Q: What does r²SCAN+SOC + Boltzmann transport with a constant mean free path give for YPdGa [Pnma] (r2SCAN structure, axes b < a < c) (remark: the same calculation in r2SCAN missed its lab check)?
A: The nH(295 K) from the magnitude of the mean Hall coefficient is 5.77 ×10²² cm⁻³ and the Hall mobility at 295 K normalized to a 1 nm mean free path is 0.671 cm2/V·s.

Q: What does LAK + Boltzmann transport with a constant mean free path give for AuPb3 [I-42m] (r2SCAN structure) (remark: the same calculation in r2SCAN missed its lab check)?
A: The nH(295 K) from the magnitude of the mean Hall coefficient is 15.7 ×10²² cm⁻³ and the Hall mobility at 295 K normalized to a 1 nm mean free path is 0.189 cm2/V·s.